DFT results

We ran r2SCAN meta-GGA on PtNiPr<sub>2</sub>O<sub>6</sub> in P2<sub>1</sub>/c and found that its ΔE<sub>f</sub> is -2.3 eV per atom. When Cu<sub>3</sub>CsP<sub>2</sub> in P6<sub>3</sub>/mmc is calculated with r2SCAN meta-GGA, the ΔE<sub>f</sub> is -0.1 eV per atom. When RbCsO in Pnma is calculated with r2SCAN+rVV10, the ΔE<sub>f</sub> is -1.1 eV per atom. When CsCr3Se3 in P63/m is calculated with DFT (PBE), the ΔE<sub>f</sub> is -0.7 eV per atom.